amorphous InGaZnO<sub>4</sub> (a-InGaZnO<sub>4</sub>), Ga atom (bonded to 4 O; 3.37 Å from the defect) at an O vacancy (charge 0; the missing O was bonded to 2 In and 1 Zn; nearest metals In at 1.7 Å, In at 2.0 Å, Zn at 2.6 Å, Ga at 3.4 Å and Ga at 3.7 Å); HSE06 on r2SCAN geometries (remark: such values missed their lab check; a learned potential made the glass); gallium-71 quadrupolar coupling C_Q -14.3 MHz